Calculated properties

tetragonal Ir5Sn7 (I4mm, #107), uniaxial [001] strain of +3%, laterally clamped | DFT-LDA (remark: doubtful) | electronic DOS in a window of about ±0.4 eV centered on the Fermi energy 0.392 states/eV per atom
monoclinic ordered W0.75Mo0.25Se0.5Te1.5 (Pm, #6) | DFT-LDA | electronic DOS in a window of about ±0.4 eV centered on the Fermi energy 0.302 states/eV per atom
hexagonal Mg2Cu (P6_222, #180) | DFT-LDA | electronic DOS in a window of about ±0.4 eV centered on the Fermi energy 0.332 states/eV per atom
rhombohedral Mn2FeTe3 (R32, #155), -1.5% isotropic strain within the (0001) plane | DFT (r2SCAN) | electronic DOS in a window of about ±0.4 eV centered on the Fermi energy 0.672 states/eV per atom | spin polarization near EF -19.84 % | highest spin magnetic moment among all atomic sites 4.040 μ_B
orthorhombic AlSb (Cmcm, #63) | DFT (PBE) | electronic DOS in a window of about ±0.4 eV centered on the Fermi energy 0.322 states/eV per atom
hexagonal Ir5B4 (P6_3/mmc, #194), +3% isotropic strain within the (0001) plane | RPBE | electronic DOS in a window of about ±0.4 eV centered on the Fermi energy 0.405 states/eV per atom
monoclinic TaNbCN (Cm, #8), uniaxially strained by -3.6% along [010] | DFT (PBEsol) | electronic DOS in a window of about ±0.4 eV centered on the Fermi energy 0.374 states/eV per atom | energy difference ΔE with respect to the unstrained lattice 23.01 meV atom⁻¹ | uniaxial normal stress (compression negative) -19.64 GPa
rhombohedral WCo2Ni2Si7 (R3m, #160) | DFT (PBEsol) | electronic DOS in a window of about ±0.4 eV centered on the Fermi energy 0.334 states/eV per atom